Calculations on V2RuAg (P4/mmm) with r2SCAN yield an average volume per atom of 15 Å³/atom.
With a fit to the RPA's screening (on r2SCAN's bands), we obtain for beta-cristobalite aluminium phosphate (F-43m) a screening wavenumber of 1.28 Å⁻¹.
With r2SCAN+rVV10, we obtain for monoclinic SnAlInO$_5$ (P2/m) a theoretical bandgap of 2.7 eV.
With r2SCAN, we obtain for orthorhombic SnNb (Immm) (non-spin-polarized) a crystallographic density D$_x$ of 8.58 g/cm^3, an atomisation energy per atom of 4.91 eV per atom and a density of states at the Fermi level of 0.602 per eV per atom.
With r2SCAN, we obtain for cubic strontium chromite a shear modulus of elasticity of 114 GPa and an E-modulus of 285 GPa.
Calculations on hexagonal PtPdCo$_6$ (P-6m2) with r2SCAN yield a bulk modulus of 218 GPa.
Calculations on CaF2 (P4/mmm) with an optimally tuned hybrid (PBE-based) yield a theoretical difference between the minimum direct gap and the fundamental gap with the optimally tuned hybrid functional of 0.59 eV, a tuned short-range exact-exchange admixture of 44.7 % and a spatial spread of the Wannier orbital on which the hybrid functional is tuned of 0.58 Å².
Calculations on Sr2ZnO2(SeO4) (P21/c) with r2SCAN yield an average volume per atom of 16 Å³/atom.